Calculated properties

According to GGA-PBEsol, hexagonal GaNb4C2P in P-6m2, no. 187 (at p = 4.5 GPa) has a density of states within about 0.2 eV of the Fermi energy of 0.363 states/eV per atom.
According to LDA, orthorhombic CdSn3O4 in Amm2, no. 38 has a density of states within about 0.2 eV of the Fermi energy of 0.075 states/eV per atom.
At the vdW-DF-cx level, trigonal MoV2S2Se4 in P3m1, no. 156 shows a density of states within about 0.2 eV of the Fermi energy of 0.236 states/eV per atom, a spin polarisation in the vicinity of the Fermi level of -27.50 % and a maximum atom-resolved spin moment of 1.000 μ_B.
According to HSE06+D3(BJ), trigonal VW2Se4Te2 in P3m1, no. 156 (-3% biaxial strain parallel to (0001), zero out-of-plane strain) has a density of states within about 0.2 eV of the Fermi energy of 0.106 states/eV per atom, a spin polarisation in the vicinity of the Fermi level of -66.85 % and a maximum atom-resolved spin moment of 1.375 μ_B.
At the GGA-PBEsol level, orthorhombic Bi2ZrSb in Cmc21, no. 36 shows a density of states within about 0.2 eV of the Fermi energy of 0.483 states/eV per atom, a modulus of rigidity (Hill average) of 40.26 GPa, a VRH Young's modulus of 102.2 GPa, a Voigt-Reuss-Hill Poisson ratio ν_VRH of 0.270, a polycrystalline longitudinal sound velocity of 3.567 km s⁻¹ and a speed of sound (shear waves, polycrystal) of 2.003 km s⁻¹.
According to BEEF-vdW, EuCa2Sn4 in Immm has a density of states within about 0.2 eV of the Fermi energy of 0.546 states/eV per atom, a spin polarisation in the vicinity of the Fermi level of 18.41 % and a maximum atom-resolved spin moment of 6.672 μ_B.
According to r2SCAN+D3(BJ), rhombohedral MoCu2Cl6 in R-3, no. 148 has a density of states within about 0.2 eV of the Fermi energy of 0.491 states/eV per atom, a spin polarisation in the vicinity of the Fermi level of 99.95 % and a maximum atom-resolved spin moment of 2.036 μ_B.
According to LDA, orthorhombic Al3Sb2Se in Immm, no. 71 (with the lattice vectors of Sc3Sb2Se) has a density of states within about 0.2 eV of the Fermi energy of 0.294 states/eV per atom.
At the HSE level, cubic La3MgO in Pm-3m, no. 221 (uniaxially strained by +2% along [001], zero transverse strain) shows a density of states within about 0.2 eV of the Fermi energy of 0.566 states/eV per atom.
According to GGA-PBEsol, cubic MoScBa2O6 in Fm-3m, no. 225 has a density of states within about 0.2 eV of the Fermi energy of 0.291 states/eV per atom.
At the rSCAN level, rhombohedral Ti5Si in R32, no. 155 (at p = 2.5 GPa) shows a density of states within about 0.2 eV of the Fermi energy of 0.806 states/eV per atom.
According to r²SCAN, Heusler SnCo2Mn (uniaxially strained by +3% along [110], zero transverse strain) has a density of states within about 0.2 eV of the Fermi energy of 0.520 states/eV per atom, a Fermi-surface average of v_F of 4.303 10⁵ m/s, a spin polarisation in the vicinity of the Fermi level of -1.42 %, a maximum atom-resolved spin moment of 3.521 μ_B, an orbital part of the moment on the most strongly magnetic element of 0.020 μ_B and an energy relative to the unstrained structure of 10.71 meV/atom. As measured, unstrained SnCo2Mn (L2_1, Fm-3m) has an ordered moment of 3.6 μB (for Mn).